First-principles data

According to DFT-PBE, a $\mathrm{P_{Te}}$ center (6-fold site) in a sheet of bismuth telluride (Bi$_2$Te$_3$) (sublattice concentration 1/21) has a substitutional energy of 1.7 eV.
According to DFT-PBEsol, a $\mathrm{Mo_{Ti}}$ center in titanium silicide (TiSi) (space group No. 65) (sublattice concentration 1/16) has a substitutional energy of 0.9 eV.
At the DFT-PBE level, a $\mathrm{Ba_{K}}$ center in potassium sodium chloride (K$_2$NaCl$_3$) (space group No. 164) (sublattice concentration 1/8) (remark: doubtful: it includes the strain energy of another functional's geometry) shows a substitutional energy of 0.9 eV.
At the DFT-PBE level, a $\mathrm{Li_{Zn}}$ center in Ag$_2$Zn intermetallic (space group No. 139) (sublattice concentration 1/9) shows a substitutional energy of -0.5 eV.
According to vdW-DF-cx, a $\mathrm{Al_{Sn}}$ center in SnReS$_3$Se (space group No. 156) (sublattice concentration 1/4) (remark: doubtful: it includes the strain energy of another functional's geometry) has a substitutional energy of -2.0 eV.
At the DFT-r2SCAN level, a $\mathrm{Sb_{P}}$ center in ordered NbAs$_{0.75}$P$_{0.25}$ (space group No. 8) (sublattice concentration 1/6) shows a substitutional energy of 2.3 eV.
At the PET-OMat-S (machine-learned potential) level, a $\mathrm{Sb_{Ge}}$ center in ordered Si$_{0.5}$Ge$_{0.5}$ (space group No. 62) (sublattice concentration 1/16) shows a substitutional energy of 0.7 eV.
At the DFT-PBEsol level, a $\mathrm{Ga_{Ge}}$ center (site 3 of 6) in Ge$_6$SiC (space group No. 156) (sublattice concentration 1/24) shows a substitutional energy of 0.1 eV.
At the PBEsol+D3(BJ) level, Si substituting for B in RbMgBO3 (space group P63/mmc) (1 in 6) (remark: doubtful: it includes the strain energy of another functional's geometry) shows a substitutional energy of 1.8 eV.
At the DFT-PBE level, a $\mathrm{Mo_{W}}$ center in a sheet of tungsten telluride (WTe$_2$) (sublattice concentration 1/12) shows a substitutional energy of -0.6 eV.
At the PET-OMAD-S (machine-learned potential) level, a $\mathrm{Sr_{Rb}}$ center in RbAu$_4$In$_2$ intermetallic (space group No. 140) (sublattice concentration 1/4) shows a substitutional energy of -1.3 eV.
According to PET-OMAD-S (machine-learned potential), N substituting for C (site 2 of 4) in NbSi3C4 (space group P3m1) (1 in 16) has a substitutional energy of -2.2 eV.